corundum (Al2O3), silicon-vacancy pair (Si(Al)–V(O)), charge 0, spin 1/2, about C1 symmetry, nucleus: O with 1 Si at 1.78 Å and 3 Al at 1.86 to 2.03 Å, 1.78 Å from the atom with the most spin | HSE06 (remark: this charge is never the stable one) | principal ¹⁷O hyperfine value (smallest in size) -33.7 MHz | principal ¹⁷O hyperfine value (middle in size) -33.9 MHz | principal ¹⁷O hyperfine value (largest in size) -46.8 MHz | core-polarization part of the isotropic ¹⁷O hyperfine coupling 2.64 MHz
unsupported 4-cation-layer Hf0.5Zr0.5O2 (110) slab cleaved from the tetragonal P42/nmc phase, indexed on a 3.6 × 3.6 × 5.2 Å cell, Hf and Zr in alternate planes, bare, held to its symmetry | r2SCAN+rVV10 (remark: not checked against measurements; keeps its phase only while its symmetry is held; the k-mesh can miss a band edge) | electron affinity (from the bulk band edge, mean of both faces) 3.51 eV
gas-phase reaction Hf(OMe)4 + NH3 → Hf(NH2)(OMe)3 + MeOH | PBE0-D3(BJ) (remark: not checked against measurements) | reaction enthalpy at 298 K 70.3 kJ/mol | reaction entropy at 298 K and 1 bar 42 J/(mol K)
Al(N(CH3)2)2Cl surface species on the (Al,Sc)-terminated Al3Sc(111) facet | rev-vdW-DF2 (remark: this method missed its lab check) | adsorption energy (negative if bound) -2.13 eV | formation energy (against Al(s), CH4(g), NH3(g), HCl(g) and H2(g)) 0.05 eV
amorphous Ga-Zn oxide (Ga:Zn = 5:1), Ga atom (neighbours O at 1.84, 1.87, 1.91, 1.97 and 2.08 Å; nearest metal Ga at 2.89 Å; 4.48 Å from the defect) at an O vacancy (charge +1; the missing O was bonded to 1 Ga and 2 Zn; nearest metals Ga at 1.9 Å, Zn at 2.3 Å, Zn at 2.5 Å, Ga at 3.3 Å and Ga at 3.5 Å) | LAK on r2SCAN geometries (remark: not checked against measurements; a learned potential made the glass; the isotropic part lacks core polarization; this form is never the stable one in HSE06) | isotropic ⁶⁹Ga hyperfine coupling 33.5 MHz | principal ⁶⁹Ga hyperfine value (smallest in size) 31.3 MHz | principal ⁶⁹Ga hyperfine value (middle in size) 32.0 MHz | principal ⁶⁹Ga hyperfine value (largest in size) 37.1 MHz
cubic AlP, antimony atom occupying a phosphorus lattice site, neutral | PBEsol (partly with r2SCAN force constants) + T-matrix and Boltzmann transport (remark: the same calculation in r2SCAN missed its lab check) | threshold defect concentration (lowering the lattice thermal conductivity at 300 K by 10%) 2.4e+18 cm⁻³ | threshold defect concentration (lowering the lattice thermal conductivity at 300 K by 50%) 7.8e+19 cm⁻³
diamond cubic Si (space group Fd-3m, cubic), carbon-hydrogen pair (C(Si)–H(i)), charge +1, C3v symmetry | r2SCAN | bond length C-H (at the defect, 64-site cell) 1.115 Å | net spin moment 0 μB
electron-induced loss of a singly charged hydrogen cation from gas-phase ZrH2 leaving neutral ZrH and 2 free electrons | r2SCAN-D4//ωB97X-D3(BJ) (remark: not checked against measurements; a ground state's spin is unsure) | thermochemical threshold energy at 0 K 16.48 eV
LaFCl + Cl channel of gas-phase LaFCl2 dissociation | ωB97M-V//ωB97X-D3(BJ) (remark: not checked against measurements) | bond dissociation energy at 0 K 5.41 eV
amorphous In-Ga-Zn oxide (In:Ga:Zn = 5:1:6), O atom (bonded to 1 In and 3 Zn; 3.51 Å from the defect) at interstitial H (charge +1; as a hydroxyl; nearest metals Zn at 2.4 Å, Zn at 2.4 Å, In at 2.5 Å, Zn at 2.8 Å and In at 2.9 Å) | HSE06 on r2SCAN geometries (remark: such values missed their lab check; a learned potential made the glass) | quadrupole coupling C_Q of ¹⁷O -3.08 MHz
the gas-phase addition OsO4 + BH3 → OsH(O)3(BH2O) | ωB97X-D3(BJ) | transition-state entropy at 298 K and 1 bar (relative to the separated reactants, singlet path, step 2 of 2) -125.6 J/(mol K) | zero-point contribution to the transition-state enthalpy (relative to the separated reactants, singlet path, step 2 of 2) 9.4 kJ/mol
amorphous SiO2 with 4.1 OH per 100 Å² of surface, reaction CH3O3S* + H* → MeSO3H at a full inhibitor layer of methanesulfonic acid (bound by MeSO3H + OH* → CH3SO3* + H2O; 3.4 per nm²), 1.45 nm² cell | r2SCAN+rVV10 (remark: one patch of a glass that a learned potential made; the slab has a lower form) | length of the new O-Si bond in the product 1.65 Å